{"formula": "bare Ru(0001) vs. hydroxylated m-ZrO2(-111), σ(μ-OH) = 4.5 nm⁻²", "case": "initial uptake of bis(ethylcyclopentadienyl)ruthenium after the inhibitor acetylacetone (enol) (100 Pa; a layer with a one-molecule gap in each cell wherever it stays), precursor pressure at the surface 10 Pa", "xc": "transition-state theory on r2SCAN+rVV10 (no better than guessing on published processes)", "remark": "this method missed its lab check on sticking probabilities; first steps on ideal surfaces, not a film's selectivity; this approach missed its lab check on selectivity; uptake on Ru(0001) may be too high; uptake on ZrO2 may be too low", "log10[uptake rate on Ru(0001) / uptake rate on ZrO2] at 150 °C": 20.6, "log10[uptake rate on Ru(0001) / uptake rate on ZrO2] at 250 °C": 17.6, "log10[uptake rate on Ru(0001) / uptake rate on ZrO2] at 350 °C": 15.3}